Computed values

r2SCAN gives Mo replacing Ti at the coherent interface between C54-TiSi2(001) and O-terminated α-quartz SiO2(0001) (most stable site, solute coverage 1 atom/0.59 nm², coincidence of 1:1 surface cells, twist angle 0.1°, in-plane strain in SiO2 of -2.9% and -3.4%, axes ordered a < b < c) (remark: an idealized interface, with no sites tried inside the SiO2) a shortest Mo-Si distance from the solute of 2.53 Å, a shortest Mo-Ti distance from the solute of 3.14 Å, a Bader charge of the Mo solute of 0.19 e and a Voronoi volume of the Mo solute of 14.0 Å³.